We ran DFT (PBEsol) on cubic Pd7Cd (space group Fm-3m) (ε_biax = +2.4% in the (110) plane, all other strains zero) and found that its density of states N(E) averaged over approximately EF ± 0.2 eV is 1.509 states/eV per atom, its strain energy is 20.73 meV atom⁻¹ and its ⟨σ∥⟩ (tension positive) is 8.581 GPa.

We ran SOGGA on orthorhombic Ni2AuSn (space group Amm2) and found that its density of states N(E) averaged over approximately EF ± 0.2 eV is 0.692 states/eV per atom.

When hexagonal CaCu (space group P6_3/mmc) is calculated with HSEsol (remark: doubtful), the density of states N(E) averaged over approximately EF ± 0.2 eV is 0.416 states/eV per atom.

We ran DFT (PBEsol) on orthorhombic Mg2Al (space group Cmcm) (remark: doubtful) and found that its density of states N(E) averaged over approximately EF ± 0.2 eV is 0.468 states/eV per atom.